First-principles data

| formula | symmetry | system | theory | remark | result |
|---|---|---|---|---|---|
| B2GaIr5Mg2 | P4/mbm | v_Mg^{0} center, at the Mg-rich extreme | r2SCAN | - | formation energy before relaxation 3.41 eV; change in net magnetic moment 0.0 Bohr magnetons |
| LaRh2Si2 | I4/mmm | v_Rh^{0} center, at the Rh-rich extreme | r2SCAN | - | formation energy before relaxation 3.05 eV; change in net magnetic moment 0.0 Bohr magnetons |
| dicalcium hexaborate (Ca2B6O11) | P21/c | v_Ca^{0} center, lattice site 4e, (x, y, z) = (0.03, 0.01, 0.28), at the Ca-rich chemical potential | r2SCAN | - | formation energy before relaxation 11.69 eV; change in net magnetic moment 2 Bohr magnetons |
| Hf2Ni12P7 | P-6 | v_Ni^{0} center, Wyckoff 3k, frac. coords. 0.54 0.11 0.5, μ_Ni at the Ni-rich limit | r2SCAN | - | formation energy before relaxation 0.54 eV; change in net magnetic moment 0.0 Bohr magnetons |
| Ce2N2Se | P-3m1 | v_N^{0} center, at the N-rich extreme | r2SCAN | - | formation energy before relaxation 2.94 eV |
| HfSiSe | P4/nmm | neutral Se vacancy, Se-rich | r2SCAN | - | formation energy before relaxation 4.06 eV |
| Ag6O8SeSi | I41/amd | v_Si^{0} center, at the Si-rich extreme | r2SCAN | - | formation energy before relaxation 14.63 eV; change in net magnetic moment 0.0 Bohr magnetons |
| ordered Hf0.5Ti0.5N | I41/amd | v_Hf^{0} center, at the Hf-rich extreme | r2SCAN | - | formation energy before relaxation 3.70 eV; change in net magnetic moment 0.0 Bohr magnetons |
| SrAg4Sb2 | R-3m | neutral Sr vacancy, Sr-rich | r2SCAN | - | formation energy before relaxation 3.21 eV; change in net magnetic moment 0.0 Bohr magnetons |
| WC-type niobium(III) nitride | - | v_Nb^{0} center, at the Nb-rich extreme | r2SCAN | - | formation energy before relaxation 5.03 eV; change in net magnetic moment 0.0 Bohr magnetons |
| half-Heusler NbCoSb | F-43m | neutral Sb vacancy, Sb-rich | r2SCAN | ends as Nb on Sb's site beside a vacancy of Nb | formation energy before relaxation 2.50 eV |
| breyite (monocalcium silicate) | - | v_O^{0} center, 2i site at (0.25, 0.9, 0.61), O-rich conditions | r2SCAN | - | formation energy before relaxation 6.47 eV; change in net magnetic moment 0.0 Bohr magnetons |
| ilmenite-type LiNbO3 | R-3 | neutral Li vacancy, Li-rich | r2SCAN | - | formation energy before relaxation 6.37 eV |
| wurtzite magnesium telluride | P63mc | v_Te^{0} center, at the Te-rich extreme | r²SCAN+rVV10 | - | formation energy before relaxation 4.51 eV; change in net magnetic moment 0.0 Bohr magnetons |
| TiTaN2 | P4/mmm | neutral Ta vacancy, Ta-rich | r2SCAN | Another defect let the crystal relax to a form that is 3 meV per atom lower, so the crystal may be unstable, though in a metal so small a gain may come from the sampling of k-points | formation energy before relaxation 0.86 eV; change in net magnetic moment 0.0 Bohr magnetons |
| magnesium boronitride (Mg3BN3) | P4/mmm | v_Mg^{0} center, 2h site at (0.5, 0.5, 0.26), Mg-rich conditions | r2SCAN | - | formation energy before relaxation 3.68 eV |